- AsO6SbSr (P-31c): SevenNet-l3i5 (machine-learned potential) Voigt–Reuss–Hill shear modulus 48.38 GPa, Young's modulus (Voigt–Reuss–Hill average) 124.4 GPa, highest Γ-point phonon frequency of the simulation cell 693.7 1/cm, energy difference ΔE with respect to the P312 ordered configuration -0.649 meV atom⁻¹, Poisson's ratio ν_H in the Hill approximation 0.285, polycrystalline P-wave velocity 5.674 km s⁻¹
- MgO6Sc2Si (R-3): MACE-MPA-0 (machine-learned potential) Voigt–Reuss–Hill shear modulus 91.44 GPa, Young's modulus (Voigt–Reuss–Hill average) 225.8 GPa, c11 320.2 GPa, c12 117.1 GPa, c13 41.33 GPa, c33 260.6 GPa
- C2FeY2 (C2/m): PET-OMat-S (machine-learned potential) Voigt–Reuss–Hill shear modulus 48.93 GPa, Young's modulus (Voigt–Reuss–Hill average) 126.9 GPa, Poisson's ratio ν_H in the Hill approximation 0.296, polycrystalline P-wave velocity 5.551 km s⁻¹, polycrystalline transverse sound velocity 2.986 km s⁻¹, θ_D^el 397.3 K
- Ir2NbO8V (Pmmm): PET-OMat-S (machine-learned potential) Voigt–Reuss–Hill shear modulus 84.77 GPa, Young's modulus (Voigt–Reuss–Hill average) 226.2 GPa, Poisson's ratio ν_H in the Hill approximation 0.334, polycrystalline P-wave velocity 6.481 km s⁻¹, polycrystalline transverse sound velocity 3.235 km s⁻¹, θ_D^el 482.8 K
- CrPt4Zn (P4/mmm): PET-OMat-S (machine-learned potential) (remark: not the ground state) Voigt–Reuss–Hill shear modulus 79.25 GPa, Young's modulus (Voigt–Reuss–Hill average) 209.8 GPa, c11 347.3 GPa, c12 87.05 GPa, c13 159.8 GPa, c33 277.9 GPa
- HfNbMn3Ge4 (Fmm2): MACE-MPA-0 (machine-learned potential) Voigt–Reuss–Hill shear modulus 71.89 GPa, Young's modulus (Voigt–Reuss–Hill average) 180.9 GPa, Poisson's ratio ν_H in the Hill approximation 0.258, polycrystalline P-wave velocity 4.969 km s⁻¹, polycrystalline transverse sound velocity 2.837 km s⁻¹, θ_D^el 380.5 K
- Pb4MgS2Se3 (R-3m): DFT-PBEsol Voigt–Reuss–Hill shear modulus 29.88 GPa, Young's modulus (Voigt–Reuss–Hill average) 76.57 GPa, c11 92.95 GPa, c12 36.01 GPa, c13 44.97 GPa
- rocksalt SeSn, started as rocksalt: DFT (LDA) Voigt–Reuss–Hill shear modulus 36.45 GPa, Young's modulus (Voigt–Reuss–Hill average) 90.85 GPa, Poisson's ratio ν_H in the Hill approximation 0.246, polycrystalline P-wave velocity 4.111 km s⁻¹, polycrystalline transverse sound velocity 2.385 km s⁻¹, θ_D^el 267.3 K [measured: SeSn (Pnma): shear modulus = 9.7 GPa (ultrasonic pulse echo), Young's modulus = 26.4 GPa (ultrasonic pulse echo), longitudinal speed of sound = 2730 m/s, or 2.73 km/s (ultrasonic pulse echo), transverse speed of sound = 1250 m/s (ultrasonic pulse echo); SeSn (orthorhombic distorted rock salt, Pnma): Debye temperature = 188 K (300 K); SeSn (α, Pnma): Poisson's ratio = 0.22]
- MnNiO8S2 (P-3m1): DFT-r2SCAN Voigt–Reuss–Hill shear modulus 38.29 GPa, Young's modulus (Voigt–Reuss–Hill average) 102.5 GPa, c11 208.9 GPa, c12 92.07 GPa, c13 67.71 GPa, c33 122.6 GPa
- Ir2CoNiAl4 (P4mm): PET-OMat-S (machine-learned potential) Voigt–Reuss–Hill shear modulus 101.9 GPa, Young's modulus (Voigt–Reuss–Hill average) 260.1 GPa, c11 305.9 GPa, c12 133.2 GPa, c13 146.6 GPa, c33 279.6 GPa
- Hf2PtSe6 (R-3): rev-vdW-DF2 Voigt–Reuss–Hill shear modulus 16.69 GPa, Young's modulus (Voigt–Reuss–Hill average) 42.55 GPa, c11 86.36 GPa, c12 32.15 GPa, c13 13.09 GPa
- Pt4In3Sn (Fmmm), on the lattice of Pt4In3Ga: PET-OMAD-S (machine-learned potential) (remark: doubtful: this method may have relaxed the cell to another structure than the given one) Voigt–Reuss–Hill shear modulus 33.57 GPa, Young's modulus (Voigt–Reuss–Hill average) 95.08 GPa
- AlBa3SiSn2 (Imm2), on the lattice of Ba3GaAlSn2: PET-MAD-S 1.6 (machine-learned potential) Voigt–Reuss–Hill shear modulus 20.50 GPa, Young's modulus (Voigt–Reuss–Hill average) 50.05 GPa, Poisson's ratio ν_H in the Hill approximation 0.221, polycrystalline P-wave velocity 3.487 km s⁻¹, polycrystalline transverse sound velocity 2.088 km s⁻¹, θ_D^el 209.2 K
- MnN4PZn2 (Amm2): DFT-r2SCAN Voigt–Reuss–Hill shear modulus 93.88 GPa, Young's modulus (Voigt–Reuss–Hill average) 241.8 GPa, highest spin moment of any atom 3.472 Bohr magnetons, Poisson's ratio ν_H in the Hill approximation 0.287, polycrystalline P-wave velocity 7.706 km s⁻¹, polycrystalline transverse sound velocity 4.208 km s⁻¹
- Ag7Al3 (C2/m): EAM (force field) Voigt–Reuss–Hill shear modulus 30.84 GPa, Young's modulus (Voigt–Reuss–Hill average) 83.85 GPa, Poisson's ratio ν_H in the Hill approximation 0.359, polycrystalline P-wave velocity 4.126 km s⁻¹, polycrystalline transverse sound velocity 1.933 km s⁻¹, θ_D^el 252.8 K
- InB3N4 (Amm2): GFN1-xTB (tight binding) (remark: doubtful: it relaxed to a cell whose proportions differ from the given one's by over 8%) Voigt–Reuss–Hill shear modulus 45.73 GPa, Young's modulus (Voigt–Reuss–Hill average) 117.5 GPa, Poisson's ratio ν_H in the Hill approximation 0.285, polycrystalline P-wave velocity 6.553 km s⁻¹, polycrystalline transverse sound velocity 3.595 km s⁻¹, θ_D^el 522.3 K
- FePd14Pt (Amm2): PET-OMat-S (machine-learned potential) Voigt–Reuss–Hill shear modulus 43.89 GPa, Young's modulus (Voigt–Reuss–Hill average) 119.9 GPa, Poisson's ratio ν_H in the Hill approximation 0.366, polycrystalline P-wave velocity 4.171 km s⁻¹, polycrystalline transverse sound velocity 1.919 km s⁻¹, θ_D^el 260.1 K
- Fe5V (Cmmm): PET-OMat-S (machine-learned potential) Voigt–Reuss–Hill shear modulus 84.68 GPa, Young's modulus (Voigt–Reuss–Hill average) 215.9 GPa, Poisson's ratio ν_H in the Hill approximation 0.275, polycrystalline P-wave velocity 5.901 km s⁻¹, polycrystalline transverse sound velocity 3.288 km s⁻¹, θ_D^el 480.6 K
- CSc2Sr4 (I41/amd): SevenNet-l3i5 (machine-learned potential) Voigt–Reuss–Hill shear modulus 13.73 GPa, Young's modulus (Voigt–Reuss–Hill average) 35.18 GPa, c11 46.19 GPa, c12 17.85 GPa, c13 19.54 GPa, c33 35.62 GPa
- Al5LuMn2 (I4/mmm): PET-OMat-S (machine-learned potential) Voigt–Reuss–Hill shear modulus 68.59 GPa, Young's modulus (Voigt–Reuss–Hill average) 165.5 GPa, highest Γ-point phonon frequency of the simulation cell 330.6 1/cm, Poisson's ratio ν_H in the Hill approximation 0.206, polycrystalline P-wave velocity 5.809 km s⁻¹, polycrystalline transverse sound velocity 3.534 km s⁻¹
- K2GeI4 (I4/mmm): DFT-PBEsol Voigt–Reuss–Hill shear modulus 6.51 GPa, Young's modulus (Voigt–Reuss–Hill average) 17.12 GPa, c11 38.44 GPa, c12 3.43 GPa, c13 6.64 GPa
- Al4B3P7 (Imm2), on the lattice of Al4B3As7: PET-OMat-S (machine-learned potential) Voigt–Reuss–Hill shear modulus 57.90 GPa, Young's modulus (Voigt–Reuss–Hill average) 128.4 GPa, Poisson's ratio ν_H in the Hill approximation 0.109, polycrystalline P-wave velocity 7.718 km s⁻¹, polycrystalline transverse sound velocity 5.113 km s⁻¹, θ_D^el 622.7 K
- NiTi7 (Im-3m): MEAM (force field) Voigt–Reuss–Hill shear modulus 21.40 GPa, Young's modulus (Voigt–Reuss–Hill average) 60.38 GPa, c11 114.3 GPa, c12 111.9 GPa, c44 65.68 GPa, Poisson's ratio ν_H in the Hill approximation 0.411
- Ni4Pt (I4/mmm): SevenNet-l3i5 (machine-learned potential) Voigt–Reuss–Hill shear modulus 77.59 GPa, Young's modulus (Voigt–Reuss–Hill average) 209.3 GPa, c11 363.2 GPa, c12 152.3 GPa, c13 203.5 GPa, c33 252.1 GPa
- Hg2LaZn (Fm-3m): PET-MAD-S 1.6 (machine-learned potential) Voigt–Reuss–Hill shear modulus 4.66 GPa, Young's modulus (Voigt–Reuss–Hill average) 13.66 GPa, c11 81.01 GPa, c12 61.45 GPa, c44 2.69 GPa, Poisson's ratio ν_H in the Hill approximation 0.467
- Al5As7GaIn (R3m), on the lattice of InGaAl5P7: DFT-r2SCAN Voigt–Reuss–Hill shear modulus 42.03 GPa, Young's modulus (Voigt–Reuss–Hill average) 112.0 GPa, c11 177.8 GPa, c12 82.91 GPa, c13 72.80 GPa
- ordered Hg0.5Cd0.5Se0.5Te0.5 (P3m1): Stillinger-Weber (force field) Voigt–Reuss–Hill shear modulus 19.75 GPa, Young's modulus (Voigt–Reuss–Hill average) 51.94 GPa, c11 74.54 GPa, c12 34.36 GPa, c13 31.32 GPa, c33 78.45 GPa
- CsNa2AgO2 (I4/mmm): DFT-PBEsol Voigt–Reuss–Hill shear modulus 9.98 GPa, Young's modulus (Voigt–Reuss–Hill average) 27.58 GPa, c11 60.73 GPa, c12 28.80 GPa, c13 26.94 GPa
- InPTeZn (R3m): BLYP Voigt–Reuss–Hill shear modulus 23.80 GPa, Young's modulus (Voigt–Reuss–Hill average) 60.14 GPa, c11 78.91 GPa, c12 26.39 GPa, c13 21.24 GPa, c33 86.04 GPa
- Co3Fe3Pd2 (Fmmm): EAM (force field) Voigt–Reuss–Hill shear modulus 51.50 GPa, Young's modulus (Voigt–Reuss–Hill average) 139.7 GPa, Poisson's ratio ν_H in the Hill approximation 0.356, polycrystalline P-wave velocity 4.979 km s⁻¹, polycrystalline transverse sound velocity 2.351 km s⁻¹, θ_D^el 340.2 K
- AgHfScTe4 (Imma): PET-MAD-S 1.6 (machine-learned potential) Voigt–Reuss–Hill shear modulus 15.68 GPa, Young's modulus (Voigt–Reuss–Hill average) 42.67 GPa, Poisson's ratio ν_H in the Hill approximation 0.361, polycrystalline P-wave velocity 3.341 km s⁻¹, polycrystalline transverse sound velocity 1.560 km s⁻¹, θ_D^el 166.5 K
- C4Hf5Se (R-3m): SevenNet-0 (machine-learned potential) Voigt–Reuss–Hill shear modulus 110.0 GPa, Young's modulus (Voigt–Reuss–Hill average) 280.9 GPa, c11 354.4 GPa, c12 110.6 GPa, c13 145.6 GPa, c33 378.8 GPa